Simulation summary

According to r²SCAN+D3(BJ), a sheet of P [P-3m1] (2 layers) has a cleavage energy of 0.30 J/m^2.

According to hybrid DFT (HSE06), the (100) surface of CaNi2In2 [I4/mmm] (8.6 Å film) has a calculated energy band gap of 0.00 eV.

At the DFT (r2SCAN) level, Au incorporated on the Pd sublattice in tetragonal Sc3Pd2Ni [P4/mmm, tetragonal] (1 of 8 replaced) shows a lattice parameter a of 3.245 Å, a lattice constant c of 9.825 Å, a mean dopant-site bond length (CN = 8) of 2.868 Å and a relative change in volume per atom of 0.876 %.

According to LDA+SOC, a (1 0 0) slab of tetragonal RbK2OsO4 [I-4m2, tetragonal] (6.3 Å thick film) (remark: doubtful: it includes the strain energy of another functional's geometry) has a surface energy of 0.49 J/m^2.

At the r²SCAN+rVV10 level, tetragonal AgCd2AlO4 [I-42m, tetragonal] shows a calculated energy band gap of 0.23 eV.

According to DFT (r2SCAN), a neutral Ag vacancy (site 8 of 8) in tetragonal AuAg12In2Sn [P4mm, tetragonal] (cell size N_atoms = 32) has a density of states within about 0.4 eV of the Fermi energy of 0.299 states/eV per atom.

At the r²SCAN+SOC level, a (0 0 1) slab of tetragonal Au2Ag [I4/mmm, tetragonal] (18.4 Å thick film) shows a density of states within about 0.2 eV of the Fermi energy of 0.281 states/eV per atom.

According to hybrid DFT (HSE06), a neutral Y vacancy in triclinic YCu3P2 [P-1, triclinic] (relative to the pure elements, supercell of 24 atoms) (remark: doubtful: it includes the strain energy of another functional's geometry) has a formation energy of 3.09 eV.

According to MS-B86bl, tetragonal Mg2AgInSe4 [I-42m, tetragonal] (remark: doubtful: it includes the strain energy of another functional's geometry) has a formation enthalpy of -0.82 eV per atom.

At the rev-vdW-DF2 level, a 2D sheet of trigonal AsSeCl [P3m1, trigonal] (layer count 1) (remark: doubtful) shows an ionization potential (IP) of 5.88 eV.

At the vdW-DF2 level, Cu incorporated on the Ni sublattice in cubic Y2NiZn [Fm-3m, cubic] (12.5% Cu doping) shows a density of states within about 0.4 eV of the Fermi energy of 0.824 states/eV per atom.

At the MEAM (force field) level, CoNi7 [Fm-3m] shows a bulk modulus K of 195 GPa.

At the DFT (PBEsol) level, a (0 1 0) slab of orthorhombic YRuSi [Pnma, orthorhombic] (4.3 Å thick film) shows a calculated energy band gap of 0.00 eV.

According to DFT-LDA, tetragonal Cu2Bi2O2SSe [P4mm, tetragonal] (remark: doubtful: it includes the strain energy of another functional's geometry) has a formation enthalpy of -0.70 eV per atom.

At the vdW-DF2 level, the (110) surface of MnRhSb [F-43m] (6.4 Å film) (remark: doubtful: it includes the strain energy of another functional's geometry) shows a surface energy of 0.95 J/m^2.

According to SCAN+rVV10, the (10-10) surface of Ba2Pt2Al [R-3m] (6.3 Å film) has a density of states within about 0.2 eV of the Fermi energy of 0.638 states/eV per atom.

According to DFT (PBEsol), a (10-10) film of Ca2MgRh3 (about 10 Å thick (on the ordered crystal's own axes), with Ba for the outermost Ca) has a work function φ of 2.20 eV.

At the hybrid DFT (HSE06) level, orthorhombic MgScZr2 [Pmm2, orthorhombic] shows a density of states within about 0.2 eV of the Fermi energy of 0.593 states/eV per atom and an average Fermi velocity of 3.216 10⁵ m/s.

At the DFT (PBEsol) level, tetragonal Y2CoNi3Ge4 [P-4m2, tetragonal] shows a net spin moment of 0.08 Bohr magnetons per atom.

According to MS-PBEl, a (1 1 0) slab of tetragonal RbClF [I4/mmm, tetragonal] (8.4 Å thick film) has an ionization potential (IP) of 6.20 eV.

According to DFT (r2SCAN), a (11-20) slab of trigonal TaSi2C3 [P3m1, trigonal] (7.0 Å thick film) has a mean distance to the closest neighbouring atom of 1.794 Å, a distance between the top and bottom atomic planes of the slab of 5.895 Å and a min. internuclear distance of 1.379 Å.

According to DFT (r2SCAN), LaPt2SnP [P4/nmm] has a lattice parameter a of 4.512 Å, a lattice constant c of 10.06 Å, a density of 11.01 g/cm³, a mean distance to the closest neighbouring atom of 2.689 Å and a min. internuclear distance of 2.435 Å.

At the hybrid DFT (HSE06) level, a neutral P-on-S antisite defect in trigonal La3P2S [P-3m1, trigonal] (cell size N_atoms = 54) shows a density of states within about 0.4 eV of the Fermi energy of 0.226 states/eV per atom.

According to DFT (PBEsol), Mg incorporated on the Al sublattice in tetragonal Pt3Al [P4/mbm, tetragonal] (1 of 8 replaced) has a density of states within about 0.4 eV of the Fermi energy of 0.561 states/eV per atom.